Computed values

When the gas-phase dissociative electron attachment e⁻ + Mo(CF3)Cl5 → MoCl5 + CF3⁻ is calculated with PBE0-D3(BJ)//ωB97X-D3(BJ) (remark: not checked against measurements), the thermochemical threshold Eth(0 K) is -1.26 eV. When the gas-phase ion-pair formation e⁻ + MoCpF → MoF⁺ + Cp⁻ + e⁻ is calculated with B2GP-PLYP-D3(BJ)//ωB97X-D3(BJ) (remark: not checked against measurements), the thermochemical threshold Eth(0 K) is 10.34 eV. When the gas-phase fragmentation of GeCl3(OCH2CF3) into separated OCH2CF3⁺ (isomerized) and GeCl3⁻ ions by inelastic electron scattering is calculated with B2GP-PLYP-D3(BJ)//ωB97X-D3(BJ) (remark: not checked against measurements), the thermochemical threshold Eth(0 K) is 7.72 eV. When the gas-phase ion-pair formation e⁻ + TiEtCl → TiEt⁺ (rearranged) + Cl⁻ + e⁻ is calculated with PBE0-D3(BJ)//ωB97X-D3(BJ) (remark: not checked against measurements), the thermochemical threshold Eth(0 K) is 7.45 eV. We ran CCSD(T)//ωB97X-D3(BJ) on the gas-phase dissociative ionization e⁻ + Ni(PF3) → Ni⁺ + PF3 + 2 e⁻ (remark: not checked against measurements; a large triples correction) and found that its thermochemical threshold Eth(0 K) is 9.38 eV. We ran ωB97M-V//ωB97X-D3(BJ) on the gas-phase dissociative ionization e⁻ + InCl(NMe3) → In(NMe3) + Cl⁺ + 2 e⁻ (remark: not checked against measurements) and found that its thermochemical threshold Eth(0 K) is 17.62 eV. When the gas-phase ion-pair process e⁻ + Mg(NCO)2 → Mg(NCO)⁺ + NCO⁻ + e⁻ is calculated with ωB97M-V//ωB97X-D3(BJ) (remark: not checked against measurements), the thermochemical threshold Eth(0 K) is 8.98 eV. When the TaCl4(AsH3)⁻ + Cl dissociation channel of electron attachment to an isolated TaCl5(AsH3) molecule is calculated with B2GP-PLYP-D3(BJ)//ωB97X-D3(BJ) (remark: not checked against measurements), the thermochemical threshold Eth(0 K) is 1.95 eV. When the gas-phase dissociative electron attachment e⁻ + GeH2(iPr) → GeH2⁻ + iPr is calculated with r2SCAN-D4//ωB97X-D3(BJ) (remark: not checked against measurements), the thermochemical threshold Eth(0 K) is 0.56 eV. We ran CCSD(T)//ωB97X-D3(BJ) on the gas-phase dissociative electron attachment e⁻ + GaMe2(iPr) → GaMe2 + iPr⁻ (remark: not checked against measurements) and found that its thermochemical threshold Eth(0 K) is 3.15 eV. We ran CCSD(T)//ωB97X-D3(BJ) on gas-phase negative ion formation via e⁻ + TeCl2 → TeCl + Cl⁻ (remark: not checked against measurements) and found that its thermochemical threshold Eth(0 K) is -1.02 eV. When the gas-phase ion-pair formation e⁻ + RuMeCl3 → RuCl3⁻ + CH3⁺ + e⁻ is calculated with PBE0-D3(BJ)//ωB97X-D3(BJ) (remark: not checked against measurements; a ground state's spin is unsure), the thermochemical threshold Eth(0 K) is 8.39 eV. We ran CCSD(T)//ωB97X-D3(BJ) on the gas-phase dissociative ionization e⁻ + Me2S2 → CH3SSCH2 + H⁺ + 2 e⁻ (parent molecule: dimethyl disulfide) (remark: not checked against measurements) and found that its thermochemical threshold Eth(0 K) is 17.65 eV. When H atom loss on electron ionization of gaseous SnH2(SiH3) leaving a rearranged SnH(SiH3)⁺ cation and 2 free electrons is calculated with r2SCAN-D4//ωB97X-D3(BJ) (remark: not checked against measurements), the thermochemical threshold Eth(0 K) is 9.64 eV. We ran r2SCAN-D4//ωB97X-D3(BJ) on the gas-phase dissociative ionization e⁻ + Co(CO)2(NO)(PH3) → Co(CO)2(NO) + PH3⁺ + 2 e⁻ (remark: not checked against measurements) and found that its thermochemical threshold Eth(0 K) is 11.26 eV. We ran r2SCAN-D4//ωB97X-D3(BJ) on the gas-phase dissociative ionization e⁻ + PtMe3 → PtMe2 + CH3⁺ + 2 e⁻ (remark: not checked against measurements) and found that its thermochemical threshold Eth(0 K) is 11.44 eV.